DFT results

[B2GP-PLYP-D3(BJ)//ωB97X-D3(BJ)] gaseous SiBr, name: bromosilylidyne radical (remark: not checked against measurements): IE_v = 7.34 eV, vertical first electron affinity = 1.09 eV, EA_adiab = 1.29 eV, VDE of the anion = 1.43 eV
[optB88-vdW//rev-vdW-DF2] surface dissociation step CH3NH* + * → CH2NH* + H* on Hf/N-terminated HfN(100) (remark: the same calculation in rev-vdW-DF2 missed its lab check; the program warned about an electronic state): forward activation barrier from the adsorbed reactant = 0.80 eV
[r2SCAN on r2SCAN+rVV10 geometries] amorphous Si3N4 slab terminated by NH2 (4.3 nm⁻²) and NH (4.3 nm⁻²), Br atom (in Br3Hf; bonded to Hf; accepting an H bond from N; one of 2 alike) of reacted HfBr4 (split into Br3Hf (on N) and Br (on Si)), areal coverage of 0.86 per square nanometer (remark: one small patch, and a learned potential made the glass; the surface is metastable, as it has a lower form; other products may be lower): atoms-in-molecules (AIM) charge on Br in the ground state = -0.59 e, q_Bader(Br) with the core hole (hole charge included) = 0.10 e, adsorbate Bader electron gain in the core-hole state (overstates charge transfer) = 0.19, highest minus lowest initial-state Br 3d5/2 core-level shift (CLS) among like atoms = 0.17 eV
[PBE0-D3(BJ)//ωB97X-D3(BJ)] gas-phase dissociative ionization e⁻ + SbH2Ph → SbHPh + H⁺ + 2 e⁻ (remark: not checked against measurements): thermochemical threshold at 0 K = 16.25 eV
[binary-encounter-Bethe (BEB) theory on Hartree-Fock orbitals with an ωB97M-V threshold] gaseous BMe(OH)2, name: dihydroxy(methyl)borane (remark: not checked against measurements): 100 eV total electron ionisation (EI) cross-section = 7.74 Å², 200 eV total electron ionisation (EI) cross-section = 6.49 Å², 500 eV total electron ionisation (EI) cross-section = 3.97 Å², 1000 eV total electron ionisation (EI) cross-section = 2.45 Å²
[PBEsol (partly with r2SCAN force constants) + T-matrix and Boltzmann transport] rutile SnO2 in P42/mnm, C on Sn's site, neutral, C relaxed off the site, like an interstitial beside a vacancy, 1e20 defects/cm³ (remark: the same calculation in r2SCAN missed its lab check): phonon thermal conductivity normal to the c-axis at room temperature = 18.1 W/m·K, phonon thermal conductivity parallel to the c-axis at room temperature = 24.2 W/m·K
[PBEsol + dilute-defect thermodynamics] HfAl in Cmcm, Hf vacancy (remark: not checked against measurements): effective E_f of the defect in stoichiometric material at low T = 2.95 eV
[HSE06 on r2SCAN+rVV10 geometries] polar orthorhombic (Pca21) HfO2 with Nb on 6.25% of the cation sites and N on 3.12% of the anion sites, stress-free, one quasi-random Hf30Nb2O62N2 cell, uniform polarization reversal with oxygen crossing the cation planes, through Pbcm (remark: not checked against measurements): polarization switching barrier = 190.9 meV per formula unit